Q: What does MACE-MPA-0 (machine-learned potential) give for a (101)-oriented surface of Sc4ZrNi5 (P4/mmm) (12.2 Å film)?
A: The E_surf is 1.6 J/m2.

Q: What does PBEsol give for a germanium-for-oxygen substitution (2-fold site) in VMoO5 (vanadyl molybdate) (P4/n) (1 in 20)?
A: The lattice parameter along the a axis is 6.591 Å, the length of lattice vector c is 4.296 Å, the mean distance between the dopant and its 2 nearest neighbours is 1.914 Å and the ΔV_atom/V_atom is -2.708 %.

Q: What does r2SCAN give for a neutral tungsten vacancy in a sheet of TaWS3Se (36-atom cell)?
A: The electronic density of states near the Fermi level (within about 0.4 eV) is 0.433 states/eV per atom.

Q: What does HISS+SOC give for a (010)-oriented surface of ScBi3Se6 (P21/m) (6.0 Å film)?
A: The conduction band minimum below the vacuum level is 4.5 eV.

Q: What does sX-LDA give for the (11-20) surface of Ga2AlBAs4 (R3m) (3.9 Å film)?
A: The calculated E_g (direct) is 2.122 eV.

Q: What does PBEsol give for the (010) surface of KTaO3 (C2/c) (10.6 Å film)?
A: The E_vac − E_VBM is 6.0 eV.

Task: estimate the HISS result for a thin film exposing the (110) face of MgF2 (magnesium fluoride) (about 10 Å thick, with H for the outermost F).
Answer: E_vac − E_VBM 7.1 eV

Task: estimate the BLYP result for a (101)-oriented surface of PtPd2Al (I4/mcm) (11.1 Å film).
Answer: electronic density of states near the Fermi level (within about 0.2 eV) 0.585 states/eV per atom

Task: estimate the PBEsol result for a neutral vanadium antisite on the platinum site (site 5 of 5) in TaVPt14 (P4/mmm) (32-atom cell, from the pure elements) (remark: doubtful).
Answer: E_f -1.4 eV

Q: What does r2SCAN give for a neutral gallium vacancy in YPt9Ga2 (P4/mmm) (24-atom cell)?
A: The electronic density of states near the Fermi level (within about 0.4 eV) is 0.665 states/eV per atom.

Q: What does r2SCAN give for a thin film exposing the (110) face of ScAg8Zn2 (about 8 Å thick (on the ordered crystal's own axes))?
A: The electronic density of states near the Fermi level (within about 0.2 eV) is 0.423 states/eV per atom.

Q: What does r2SCAN give for a neutral Co-on-Al antisite in TiCoNi2Al4 (P4/mmm) (32-atom cell)?
A: The average outward movement of the atoms coordinating the defect site is -0.050 Å and the maximum host-atom displacement is 0.356 Å.

Task: estimate the r2SCAN result for TaNb2Mo3 (P4/mmm).
Answer: electronic density of states near the Fermi level (within about 0.2 eV) 0.598 states/eV per atom

Q: What does r2SCAN give for a neutral tin vacancy (site 2 of 8) in Sn8Si7C (P1) (32-atom cell) (remark: doubtful: the result may have an error that comes from the set-up or the analysis)?
A: The average outward movement of the atoms coordinating the defect site is 0.534 Å.

Task: estimate the HSE06 result for a (010)-oriented surface of Cs4PtO4 (C2/m) (13.2 Å film) (remark: doubtful).
Answer: calculated E_g (direct) 0.366 eV

Q: What does PBEsol give for a (101)-oriented surface of CdTe (cadmium telluride) (P42/mnm) (11.9 Å film)?
A: The E_vac − E_VBM is 5.4 eV.
In the lab, CdTe (F-43m) shows an ionisation energy of 5.78 eV.

Task: estimate the r2SCAN+D3(BJ) result for a nanosheet of Hf4S5SeTe2 (Pm) (1 layer).
Answer: conduction band minimum below the vacuum level 4.9 eV

Task: estimate the r2SCAN+SOC result for the (100) surface of ScSeS (P-1) (14.9 Å film) (remark: doubtful: it includes the strain energy of another functional's geometry).
Answer: E_surf 0.7 J/m2

Q: What does PET-OMat-S (machine-learned potential) give for a (11-20)-oriented surface of Zr2VC (P63/mmc) (4.8 Å film)?
A: The E_surf is 1.8 J/m2.

Task: estimate the PBEsol result for a neutral Na interstitial in Na2ZrF6 (P-31m) (27-atom cell).
Answer: net spin magnetization integrated over the cell 1 μ_B and max. atomic spin moment m_s 0.167 μ_B

Task: estimate the RS-DDH result for a europium-for-lanthanum substitution (6-fold site) in weberite-type La3NbO7 (Pnma) (1 in 12).
Answer: calculated energy gap between occupied and unoccupied states 3.732 eV, net spin magnetization integrated over the cell 6 μ_B and max. atomic spin moment m_s 5.993 μ_B

Task: estimate the r2SCAN result for a (010)-oriented surface of Pt2Cu13 (P-1) (10.7 Å film).
Answer: E_surf 2.0 J/m2

Q: What does r2SCAN+D3(BJ)-ATM give for a phosphorus-for-sulfur substitution (site 2 of 6) in ScAs3S6 (P21/m) (1 in 24)?
A: The calculated widest gap in the density of states around E_F is 0.293 eV and the calculated energy gap between occupied and unoccupied states is 0.293 eV.

Q: What does r2SCAN+rVV10 give for RbBaBr3 (Pmmn)?
A: The calculated E_g (direct) is 4.647 eV.

Q: What does HISS give for a (10-10)-oriented surface of ZrFeSb (P63mc) (11.2 Å film)?
A: The electronic density of states near the Fermi level (within about 0.2 eV) is 0.362 states/eV per atom, the spin polarization near E_F is -37.54 % and the max. atomic spin moment m_s is 3.046 μ_B.

Task: estimate the HSE06 result for a (100)-oriented surface of α-magnesium sesquicarbide (10.5 Å film).
Answer: E_vac − E_VBM 5.1 eV

Task: estimate the PET-OMat-S (machine-learned potential) result for a silicon-for-carbon substitution (next to 3 Ta and 3 V) in TiTa2VC3 (R3m) (1 in 12).
Answer: substitution energy 2.1 eV

Q: What does HSE06 give for an antimony-for-tellurium substitution (site 1 of 2) in Zn3SSeTe (Pm) (1 in 4)?
A: The calculated widest gap in the density of states around E_F is 1.049 eV and the calculated energy gap between occupied and unoccupied states is 0.000 eV.

Q: What does LAK give for Cs2PdH6 (Fm-3m)?
A: The ΔH_f is -0.3 eV per atom.

Q: What does r2SCAN give for a zinc-for-arsenic substitution in BaRh2SnAs (I4mm) (1 in 5)?
A: The electronic density of states near the Fermi level (within about 0.4 eV) is 0.404 states/eV per atom.

Task: estimate the PBEsol result for a neutral silicon vacancy (site 1 of 3) in Ta2TiSi3C6 (P3m1) (36-atom cell, from the pure elements).
Answer: E_f 6.1 eV

Task: estimate the PBEsol result for V5MnFe4 (P4/mmm).
Answer: electronic density of states near the Fermi level (within about 0.2 eV) 1.192 states/eV per atom, spin polarization near E_F 57.01 % and max. atomic spin moment m_s 0.952 μ_B